[HSE06] I1 Sc1 Te1, nanosheet: electron affinity (EA) = 4.06 eV
[r²SCAN+D3(BJ)] Pt2 Se6 Sn1 (P3̄1m), nanosheet, 2-layer-thick film: electron affinity (EA) = 4.50 eV
[BEEF-vdW] Ca1 Cl4 Mn1 (P2/m), nanosheet, 2-layer-thick film: electron affinity (EA) = 4.63 eV
[HSE06] ordered Mg₀.₅Cd₀.₅Te (Pmn2₁), (110) slab, slab thickness = 11.9 Å: electron affinity (EA) = 3.46 eV
[HSE06] Cl6 Re1 Tl2 (Fm3̄m), (111) slab, slab thickness = 5.6 Å (remark: not the ground state): electron affinity (EA) = 4.07 eV
[r²SCAN+rVV10] I2 Mg2 Se1 (R3̄m), nanosheet, 1 layer thick: electron affinity (EA) = 3.23 eV
[r²SCAN] Cu1 In2 P1 Se2 (I4̄m2), (100) slab, slab thickness = 4.1 Å: electron affinity (EA) = 4.13 eV
[PBEsol] Zn₂SiO₄ (zinc orthosilicate) (I4̄2m), (100) slab, slab thickness = 11.8 Å: electron affinity (EA) = 5.42 eV
[HSEsol+SOC] SnAs (R3m), sheet, 2 layers: electron affinity (EA) = 4.27 eV
[PBEsol] ordered MgSe₀.₅Te₀.₅ (I4̄2d), (110) slab, slab thickness = 13.1 Å: electron affinity (EA) = 3.53 eV
[r²SCAN] Cu3 S2 Tl1 (C2/m), (100) slab, slab thickness = 13.3 Å: electron affinity (EA) = 3.61 eV
[PBEsol] Pb7 S2 Se2 Te3 (P1̄), (100) slab, slab thickness = 8.9 Å: electron affinity (EA) = 4.18 eV
[HSE06+D3] Hf3 Se10 Ti1 Zr1 (Cm), nanosheet, 2-layer-thick film: electron affinity (EA) = 5.05 eV
[PBEsol] As1 Ga2 In2 N3 (P3m1), (112̄0) slab, slab thickness = 5.3 Å: electron affinity (EA) = 4.73 eV
[r²SCAN] Cl2 Li1 (P1̄), (100) slab, slab thickness = 14.0 Å: electron affinity (EA) = 4.16 eV
[vdW-DF3-opt2] Mo1 S2 Se2 W1 (C2/m), nanosheet, 3-layer-thick film (remark: doubtful): electron affinity (EA) = 3.90 eV